| Compound | Symmetry | Method | Result | expt. |
|---|---|---|---|---|
| LiMnSe2 | I-42d, tetragonal | r²SCAN | crystal density 3.83 g/cm^3; E_coh 3.37 eV atom⁻¹; Fermi-level density of states 0.366 per eV per atom | - |
| La2Ru2Rh3B4 | Fmmm, orthorhombic | r²SCAN | crystal density 8.81 g/cm^3; E_coh 6.30 eV atom⁻¹; Fermi-level density of states 0.43 per eV per atom | - |
| LiNdSe2 | I4_1/amd, tetragonal | r2SCAN+rVV10 | crystal density 5.12 g/cm^3; formation energy ΔEcp relative to the most competing phases 21 meV/atom | - |
| Ra5Mn2O9 | Imm2 | r2SCAN+U | crystal density 8.32 g/cm^3; formation energy ΔEcp relative to the most competing phases 58 meV/atom | - |
| Ac2O(CN2)2 | C2/c, monoclinic | GGA-PBE | crystal density 6.56 g/cm^3; formation energy ΔEcp relative to the most competing phases 7 meV/atom; E_coh 6.53 eV atom⁻¹ | - |
| Mn2Br3Cl | P2_1, monoclinic | r2SCAN+U+rVV10 | crystal density 4.20 g/cm^3; formation energy ΔEcp relative to the most competing phases 38 meV/atom | - |
| Ba3C2Te2 | P-3m1, trigonal | r²SCAN | crystal density 4.68 g/cm^3; E_coh 4.90 eV atom⁻¹ | - |
| YCu3Cr4O12 | Im-3, cubic | r2SCAN+U | crystal density 5.90 g/cm^3; formation energy ΔEcp relative to the most competing phases -20 meV/atom | - |
| NiPtCl6 | R-3, rhombohedral | r2SCAN+rVV10 | crystal density 4.83 g/cm^3; formation energy ΔEcp relative to the most competing phases 50 meV/atom; E_coh 3.14 eV atom⁻¹ | - |
| K2CrCl4 | P4/mmm | r2SCAN+U | crystal density 2.15 g/cm^3; formation energy ΔEcp relative to the most competing phases 11 meV/atom | - |
| ferric antimonate | I4_1md, tetragonal | r2SCAN+rVV10 | crystal density 6.10 g/cm^3; formation energy ΔEcp relative to the most competing phases -76 meV/atom; E_coh 4.86 eV atom⁻¹ | FeSbO4 (rutile, P42/mnm): density = 6 g/cm³ (powder) |
| Tl2CdO2 | R-3m | r2SCAN+rVV10 | crystal density 9.91 g/cm^3; formation energy ΔEcp relative to the most competing phases 9 meV/atom; E_coh 3.25 eV atom⁻¹ | - |
| CaIn2P2 | P6_3/mmc, hexagonal | r²SCAN | crystal density 4.44 g/cm^3; formation energy ΔEcp relative to the most competing phases -69 meV/atom; E_coh 3.51 eV atom⁻¹ | - |
| Cu3PS4 | Pmn21 | GGA-PBE | crystal density 4.12 g/cm^3; formation energy ΔEcp relative to the most competing phases -61 meV/atom; E_coh 3.56 eV atom⁻¹ | - |
| Cs4Pt3Cr3S8 | Cmm2, orthorhombic | GGA-PBE | crystal density 5.03 g/cm^3; formation energy ΔEcp relative to the most competing phases 24 meV/atom; E_coh 3.93 eV atom⁻¹ | - |
| ScNi2B2 | I4/mmm | r2SCAN+rVV10 | crystal density 6.08 g/cm^3; formation energy ΔEcp relative to the most competing phases 17 meV/atom; E_coh 5.95 eV atom⁻¹; Fermi-level density of states 0.62 per eV per atom | - |